First-principles data

formula	symmetry	theory	calculated band gap [eV]	measured
Sc4Pt2In5	Pbam	r2SCAN meta-GGA	0.0	-
Zr3GeO8	P-43m	HSE06 hybrid DFT	5.7	-
GeAs2	Pbam	HSE06 hybrid DFT	1.3	band gap = 1.06 eV (orthorhombic GeAs2 type)
ordered Cd0.8Zn0.2Te	I-4	HSE06 hybrid DFT	1.6	Cd0.8Zn0.2Te (alloy, F-43m): optical gap = 1.57 eV (300 K, transmission cut-on energy, optical transmission)
sulvanite-type copper tantalum sulfide	-	an optimally tuned hybrid with spin-orbit coupling	3.2	band gap = 2.75 eV (sulvanite)
Si2Te	P2/c	HSE06+D3	0.1	-
Co2P5O15	P2/c	r²SCAN+U	0.0	-
SrZn2(AsO4)2	P21/c	HSE06 hybrid DFT	5.1	-
gadolinium scandium oxide	P63cm	r2SCAN meta-GGA	3.5	-
ZnSbO2Cl	P21/m	HSE06 hybrid DFT	3.9	-
CsTe4	P21/c	DD-r²SCANH with spin-orbit coupling	0.9	-
Sr3MgGeN4	Pnna	r2SCAN meta-GGA	2.0	-